With TASK, we obtain for orthorhombic Ag3AsSe4 in Pmn21, orthorhombic a computed difference between the minimum direct gap and the fundamental gap with the TASK functional of 0.00 eV.
With TASK, we obtain for PtS2 in R-3m a computed difference between the minimum direct gap and the fundamental gap with the TASK functional of 0.18 eV.
Calculations on cubic Cd3ZnS4 in P-43m, cubic with TASK yield a computed difference between the minimum direct gap and the fundamental gap with the TASK functional of 0.00 eV.
With TASK, we obtain for arsenopyrite-type RhP2 a computed difference between the minimum direct gap and the fundamental gap with the TASK functional of 0.46 eV.
Calculations on trigonal MoSeS in P-3m1, trigonal with TASK yield a computed difference between the minimum direct gap and the fundamental gap with the TASK functional of 0.74 eV.
With TASK, we obtain for AgAlSiO4 in R3c a computed difference between the minimum direct gap and the fundamental gap with the TASK functional of 0.00 eV.
With TASK, we obtain for hexagonal GaS a computed difference between the minimum direct gap and the fundamental gap with the TASK functional of 0.49 eV.
With TASK, we obtain for BaZn2Sb2 in Pnma a computed difference between the minimum direct gap and the fundamental gap with the TASK functional of 0.00 eV.
With TASK, we obtain for orthorhombic BaTi2O5 in Cmcm, orthorhombic a computed difference between the minimum direct gap and the fundamental gap with the TASK functional of 0.09 eV.
Calculations on ZrGe2O6 in P42/mnm with TASK yield a computed difference between the minimum direct gap and the fundamental gap with the TASK functional of 0.00 eV.
Calculations on Ga2SeS in P-3m1 with TASK yield a computed difference between the minimum direct gap and the fundamental gap with the TASK functional of 0.24 eV.
With TASK, we obtain for CsW(PO4)2 in C2/m a computed difference between the minimum direct gap and the fundamental gap with the TASK functional of 0.22 eV.
Calculations on trigonal K2BaO2 in P-3m1, trigonal with TASK yield a computed difference between the minimum direct gap and the fundamental gap with the TASK functional of 0.00 eV.
With TASK, we obtain for Ca3(PO4)2 in R-3m a computed difference between the minimum direct gap and the fundamental gap with the TASK functional of 0.00 eV.
With TASK, we obtain for antiperovskite Mg3AsN in Pm-3m, cubic a computed difference between the minimum direct gap and the fundamental gap with the TASK functional of 0.00 eV.
Calculations on rhombohedral AuAlSiO4 in R3c, rhombohedral with TASK yield a computed difference between the minimum direct gap and the fundamental gap with the TASK functional of 0.00 eV.
With TASK, we obtain for monoclinic HgGa4Sb4Te in Cm, monoclinic a computed difference between the minimum direct gap and the fundamental gap with the TASK functional of 0.00 eV.
Calculations on tetragonal CdZnTe2 in I-42d, tetragonal with TASK yield a computed difference between the minimum direct gap and the fundamental gap with the TASK functional of 0.00 eV.
With TASK, we obtain for hexagonal ScAlCO in P63mc, hexagonal a computed difference between the minimum direct gap and the fundamental gap with the TASK functional of 1.26 eV.
Calculations on tetragonal LiAlTe2 in I-42d, tetragonal with TASK yield a computed difference between the minimum direct gap and the fundamental gap with the TASK functional of 0.02 eV.
With TASK, we obtain for alpha-BaZn2As2 a computed difference between the minimum direct gap and the fundamental gap with the TASK functional of 0.00 eV.
With TASK, we obtain for trigonal Sr3MgTa2O9 in P-3m1, trigonal a computed difference between the minimum direct gap and the fundamental gap with the TASK functional of 0.24 eV.
Calculations on monoclinic YAlSe3 in Pm, monoclinic with TASK yield a computed difference between the minimum direct gap and the fundamental gap with the TASK functional of 0.05 eV.
With TASK, we obtain for monoclinic Ga4SnO8 in C2/m, monoclinic a computed difference between the minimum direct gap and the fundamental gap with the TASK functional of 0.02 eV.
Calculations on tetragonal LiAlSe2 in I-42d, tetragonal with TASK yield a computed difference between the minimum direct gap and the fundamental gap with the TASK functional of 0.00 eV.
With TASK, we obtain for Ca4Al6O13 in I-43m a computed difference between the minimum direct gap and the fundamental gap with the TASK functional of 0.02 eV.
Calculations on CuHg2InS4 in Pmn21 with TASK yield a computed difference between the minimum direct gap and the fundamental gap with the TASK functional of 0.00 eV.
With TASK, we obtain for tetragonal Na2MgGeTe4 in I-42m, tetragonal a computed difference between the minimum direct gap and the fundamental gap with the TASK functional of 0.00 eV.
Calculations on Zn2P2S6 in C2/m with TASK yield a computed difference between the minimum direct gap and the fundamental gap with the TASK functional of 0.09 eV.
Calculations on SrP3 in C2/m with TASK yield a computed difference between the minimum direct gap and the fundamental gap with the TASK functional of 0.05 eV.
Calculations on sphalerite (ZnS) with TASK yield a computed difference between the minimum direct gap and the fundamental gap with the TASK functional of 0.00 eV.
With TASK, we obtain for rhombohedral KPd2O3 in R-3m, rhombohedral a computed difference between the minimum direct gap and the fundamental gap with the TASK functional of 0.28 eV.